{"formula": "Au at the Σ5 (001) twist boundary in body-centred cubic Mo", "case": "substituting on the most compressed Mo site, one solute atom per 0.99 nm²", "xc": "r2SCAN", "remark": "this method missed its lab check", "energy of the segregated solute minus that of the solute on a substitutional site in bulk Mo [eV]": -0.79}